Simulation summary

trigonal ScCoTeSe [P3m1, #156], (11-20) surface, film 7.4 angstroms in thickness by LDA -> surface energy 1.1 J/m2
tetragonal TaRu2Al [P4/mmm, #123], (1 1 0) surface, film 6.6 angstroms in thickness by PET-MAD-S 1.6 (machine-learned potential) -> surface energy 2.8 J/m2
chalcostibite CuSbS2 [Pnma, #62], (0 1 0) surface, film 9.6 angstroms in thickness by PET-OMat-S (machine-learned potential) -> surface energy 0.3 J/m2
orthorhombic AlGaPAs [Pmc21, #26], (0 1 0) surface, film 20.4 angstroms in thickness by MS2 (remark: doubtful: it includes the strain energy of another functional's geometry) -> surface energy 0.7 J/m2
tetragonal CoNiSi4 [P4/mmm, #123], (1 0 1) surface, film 9.2 angstroms in thickness by revPBE (remark: doubtful: it includes the strain energy of another functional's geometry) -> surface energy 1.2 J/m2
monoclinic SrZn2N2 [P2/m, #10], (1 1 0) surface, film 10.2 angstroms in thickness by r2SCAN+D3(BJ) (remark: doubtful: it includes the strain energy of another functional's geometry) -> surface energy 0.3 J/m2
monoclinic Ni3Ga2Sb2 [C2/m, #12], (1 1 0) surface, film 10.9 angstroms in thickness by LDA (remark: doubtful: it includes the strain energy of another functional's geometry) -> surface energy 1.3 J/m2
ε-Hf3N2, (11-20) surface, film 8.0 angstroms in thickness by r²SCAN -> surface energy 2.7 J/m2
AlN, (10-10) surface, film 10.9 angstroms in thickness by PBE -> surface energy 2.1 J/m2
TiMn2Sn [Ama2], (100) surface, 8.8 Å film by MACE-MPA-0 (machine-learned potential) -> surface energy 1.3 J/m2
GaP, (1 1 0) surface, film 9.6 angstroms in thickness by r²SCAN (remark: doubtful: it includes the strain energy of another functional's geometry) -> surface energy 0.9 J/m2; vs measured: surface energy 1.9 J/m² (zinc-blende, (110) face)
rhombohedral Sb [R-3m], (10-11) surface, 10.8 Å film by PET-OMAD-S (machine-learned potential) -> surface energy 0.3 J/m2
orthorhombic In2AlNAs2 [Imm2, #44], (1 0 0) surface, film 5.8 angstroms in thickness by r²SCAN (remark: doubtful: it includes the strain energy of another functional's geometry) -> surface energy 0.6 J/m2
cubic ZrNF [F-43m, #216], (1 1 0) surface, film 9.1 angstroms in thickness by PBE (remark: doubtful: it includes the strain energy of another functional's geometry) -> surface energy 0.8 J/m2
trigonal PbSiGe2 [P3m1, #156], (11-20) surface, film 8.3 angstroms in thickness by PBE (remark: doubtful: it includes the strain energy of another functional's geometry) -> surface energy 0.5 J/m2
tetragonal PtBi2 [I4/mmm, #139], (1 0 0) surface, film 6.8 angstroms in thickness by PBEsol -> surface energy 0.7 J/m2
tetragonal Ag4WO4 [I4/mmm, #139], (0 0 1) surface, film 4.8 angstroms in thickness by revTPSS (remark: doubtful: it includes the strain energy of another functional's geometry) -> surface energy 0.3 J/m2
monoclinic MoGeSi [C2/m, #12], (1 1 0) surface, film 12.0 angstroms in thickness by PBEsol -> surface energy 2.1 J/m2
IrCS4 [P21/c], (010) surface, 5.7 Å film by SevenNet-l3i5 (machine-learned potential) -> surface energy 0.3 J/m2
cubic LaB6 [Pm-3m, #221], (1 1 1) surface, film 7.2 angstroms in thickness by PBE (remark: doubtful: it includes the strain energy of another functional's geometry) -> surface energy 1.6 J/m2
trigonal GaAl5N6 [P31m, #157], (10-10) surface, film 9.4 angstroms in thickness by PET-OMAD-S (machine-learned potential) -> surface energy 2.3 J/m2
rhombohedral VTaC2 [R-3m, #166], (10-10) surface, film 5.3 angstroms in thickness by PBE -> surface energy 3.2 J/m2
rhombohedral NiSnSb2 [R3m, #160], (11-20) surface, film 8.3 angstroms in thickness by LDA -> surface energy 0.2 J/m2
Fe4Co [I4/mmm], (001) surface, 7.0 Å film by LDA (remark: doubtful: it includes the strain energy of another functional's geometry) -> surface energy 3.4 J/m2